Calculated properties

monoclinic ZrO2 (P21/c, monoclinic), Se_O, O site type: 3 × Zr at mean 2.09 Å, spin polarization 1 μB at q = +1 and 0 μB at q = 0 | r²SCAN (remark: it has rearranged away from the named sites; one charge is never the lowest (negative U); the host also self-traps holes; such energies were too low in their lab check) | vertical emission energy for radiative hole capture at charge state 0: 0.46 eV | vertical photoionisation energy for hole release from charge state +1: 2.37 eV
ZrHfO4 (Pc, monoclinic), C_O, O site, 2 Hf + 2 Zr neighbours at a mean 2.19 Å, net moment 0 μB at charge +2 and 1 μB at charge +1, metastable form at charge +2 | DD-r2SCAN (remark: one charge is never the lowest (negative U); such values missed their lab check) | vertical emission energy for radiative electron capture at charge state +2: 1.88 eV | vertical photoionization energy for electron emission from charge state +1: 4.69 eV
MgO (Fm-3m), Ag on Mg's site, net spin 1 μB at charge +2 and 2 μB at charge +1 | HSE06 (remark: such energies were too low in their lab check) | vertical emission energy for radiative electron capture at charge state +2: 4.89 eV | vertical photoionisation energy for hole release from charge state +2: 1.65 eV
AlN, As_Al, spin magnetic moments of 1 and 0 μB in charge states -1 and -2, respectively | DD-r2SCAN (remark: one charge is never the lowest (negative U); such values missed their lab check) | vertical emission energy for radiative electron capture at charge state -1: 0.57 eV | vertical photoionization energy for electron emission from charge state -2: 2.58 eV | vertical emission energy for radiative hole capture at charge state -2: 4.06 eV | vertical photoionisation energy for hole release from charge state -1: 6.08 eV
ZnGaInO4 (P2/m, monoclinic), (Al_Zn + V_In) complex, cation-ordered structure, In site coordinated by 6 O, average distance 2.19 Å, total magnetic moment 2 μB for q = 0 and 1 μB for q = -1 | HSE06 (remark: one charge is never the lowest (negative U); the same atoms are lower as another defect; the spin is unsure; such energies were too low in their lab check) | vertical emission energy for radiative electron capture at charge state 0: 0.93 eV | vertical photoionisation energy for hole release from charge state 0: 2.09 eV
bixbyite In2O3 (Ia-3), C on O's site next to interstitial H, net spin 0 μB at charge +3 and 1 μB at charge +2, in a metastable form at charge +3 | DD-r2SCAN (remark: it has rearranged away from the named sites; one charge is never the lowest (negative U); the host also self-traps holes; such values missed their lab check) | vertical emission energy for radiative hole capture at charge state +2: 0.47 eV | vertical photoionisation energy for hole release from charge state +3: 3.08 eV
diamond cubic Si (Fd-3m), Te on Si's site next to interstitial C, net spin 0 μB at charge +2 and 1 μB at charge +1 | r²SCAN (remark: such energies were too low in their lab check) | vertical emission energy for radiative electron capture at charge state +2: 0.40 eV | vertical photoionisation energy for hole release from charge state +2: 0.37 eV
AlAs, vanadium substituting for Al, spin magnetic moments of 2 and 3 μB in charge states 0 and -1, respectively | DD-r2SCAN (remark: such values missed their lab check) | vertical emission energy for radiative electron capture at charge state 0: 0.38 eV | vertical photoionization energy for electron emission from charge state -1: 0.80 eV | vertical emission energy for radiative hole capture at charge state -1: 1.55 eV | vertical photoionisation energy for hole release from charge state 0: 1.97 eV
β-Si3N4, (C_Si + C_Si) complex, net magnetization 1 μB (q = +1), 0 μB (q = 0), metastable geometry for q = 0 | HISS (remark: the pair isn't bound at some charges; such values missed their lab check) | vertical emission energy for radiative electron capture at charge state +1: 3.51 eV | vertical photoionization energy for electron emission from charge state 0: 5.66 eV | vertical emission energy for radiative hole capture at charge state 0: 0.97 eV | vertical photoionisation energy for hole release from charge state +1: 3.11 eV
monoclinic HfO2 (P21/c), vacancy of O next to a vacancy of O, on the O site with 4 Hf neighbours at a mean 2.20 Å and the O site with 3 Hf neighbours at a mean 2.08 Å, net spin 0 μB at charge +2 and 1 μB at charge +1, in a metastable form at charge +2 | HISS (remark: the pair isn't bound at some charges; the host also self-traps holes; such values missed their lab check) | vertical emission energy for radiative hole capture at charge state +1: 3.35 eV | vertical photoionisation energy for hole release from charge state +2: 5.11 eV
GaN, (Mn_Ga + H_i) complex, spin magnetic moments of 3 and 4 μB in charge states +2 and +1, respectively | DD-r2SCAN (remark: the pair isn't bound at some charges; such values missed their lab check) | vertical emission energy for radiative electron capture at charge state +2: 2.59 eV | vertical photoionisation energy for hole release from charge state +2: 1.10 eV
hexagonal La2O3 (P-3m1), Hf on La's site, net spin 1 μB at charge 0 and 0 μB at charge -1, in a metastable form at charge 0 | HISS (remark: one charge is never the lowest (negative U); the host also self-traps holes; such values missed their lab check) | vertical emission energy for radiative hole capture at charge state -1: 4.62 eV
α-Al2O3, Na_Al, spin magnetic moments of 2 and 1 μB in charge states 0 and -1, respectively | DD-r2SCAN (remark: such values missed their lab check) | vertical emission energy for radiative electron capture at charge state 0: 6.32 eV | vertical photoionization energy for electron emission from charge state -1: 9.48 eV | vertical emission energy for radiative hole capture at charge state -1: 0.67 eV | vertical photoionisation energy for hole release from charge state 0: 3.83 eV
α-quartz SiO2 (P3221, trigonal), (V_O + V_O) complex, net magnetization 0 μB (q = 0), 1 μB (q = -1), metastable geometry for q = 0 | DD-r2SCAN (remark: such values missed their lab check) | vertical emission energy for radiative electron capture at charge state 0: 0.46 eV | vertical photoionization energy for electron emission from charge state -1: 3.31 eV | vertical emission energy for radiative hole capture at charge state -1: 7.27 eV | vertical photoionisation energy for hole release from charge state 0: 10.12 eV
anatase TiO2 (I41/amd, tetragonal), Ni_Ti, spin magnetic moments of 1 and 2 μB in charge states -1 and -2, respectively | HISS (remark: a lower electronic state was found; such values missed their lab check) | vertical emission energy for radiative electron capture at charge state -1: 1.25 eV | vertical photoionization energy for electron emission from charge state -2: 4.00 eV
beta-Ga2O3, (Al_Ga + V_O) complex, 6 O around the Ga site (mean 2.00 Å) and 3 Ga around the O site (mean 1.87 Å), M = 1 μ_B for charge +1, 0 μ_B for charge 0, charge +1 in its metastable form | HSE06 (remark: one charge is never the lowest (negative U); the pair isn't bound at some charges; such energies were too low in their lab check) | vertical emission energy for radiative electron capture at charge state +1: 0.78 eV | vertical photoionization energy for electron emission from charge state 0: 3.45 eV
2H-MoS2 (P63/mmc, hexagonal), H_i, spin magnetic moments of 1 and 0 μB in charge states 0 and -1, respectively | DD-r2SCAN (remark: such values missed their lab check) | vertical emission energy for radiative electron capture at charge state 0: 0.14 eV | vertical photoionization energy for electron emission from charge state -1: 0.34 eV | vertical emission energy for radiative hole capture at charge state -1: 1.03 eV | vertical photoionisation energy for hole release from charge state 0: 1.22 eV
4H-SiC (P63mc), Ti on Si's site next to a vacancy of Si, on the hexagonal site of Si and the quasi-cubic site of Si, net spin 2 μB at charge 0 and 3 μB at charge -1, in a metastable form at charge 0 | HSE06 (remark: the same atoms are lower as another defect; may be a broken-symmetry spin state; the spin is unsure; the pair isn't bound at some charges; such energies were too low in their lab check) | vertical emission energy for radiative electron capture at charge state 0: 1.88 eV | vertical photoionization energy for electron emission from charge state -1: 2.37 eV | vertical emission energy for radiative hole capture at charge state -1: 0.77 eV | vertical photoionisation energy for hole release from charge state 0: 1.26 eV
diamond (C), Ti_C, spin magnetic moments of 0 and 1 μB in charge states 0 and -1, respectively | DD-r2SCAN (remark: such values missed their lab check) | vertical emission energy for radiative electron capture at charge state 0: 0.56 eV | vertical photoionization energy for electron emission from charge state -1: 1.41 eV | vertical emission energy for radiative hole capture at charge state -1: 4.18 eV | vertical photoionisation energy for hole release from charge state 0: 5.03 eV
zinc-blende SiGe (F-43m), interstitial H next to interstitial O, an ordered alloy, net spin 0 μB at charge +1 and 1 μB at charge 0, in a metastable form at charge 0 | r²SCAN (remark: one charge is never the lowest (negative U); one charge would lose its carrier to a band; depends on the cell's size; such energies were too low in their lab check) | vertical emission energy for radiative hole capture at charge state 0: 0.77 eV
rutile SnO2, Os_Sn, net magnetization 2 μB (q = +2), 3 μB (q = +1), metastable geometry for q = +2 | HSE06 (remark: such energies were too low in their lab check) | vertical emission energy for radiative electron capture at charge state +2: 1.19 eV | vertical photoionisation energy for hole release from charge state +2: 1.67 eV
rutile GeO2 (P42/mnm, tetragonal), Zn_Ge, net magnetization 2 μB (q = 0), 1 μB (q = -1), metastable geometry for q = 0 | HISS (remark: a lower electronic state was found; such values missed their lab check) | vertical emission energy for radiative electron capture at charge state 0: 1.95 eV | vertical photoionisation energy for hole release from charge state 0: 3.09 eV
alpha-SnO (P4/nmm), vacancy of O, net spin 1 μB at charge +1 and 0 μB at charge 0 | HISS (remark: one charge is never the lowest (negative U); such values missed their lab check) | vertical emission energy for radiative electron capture at charge state +1: 0.13 eV | vertical photoionisation energy for hole release from charge state +1: 0.82 eV
BN (F-43m), Mg on B's site, net spin 2 μB at charge +1 and 1 μB at charge 0 | HISS (remark: such values missed their lab check) | vertical emission energy for radiative electron capture at charge state +1: 5.88 eV | vertical photoionisation energy for hole release from charge state +1: 0.77 eV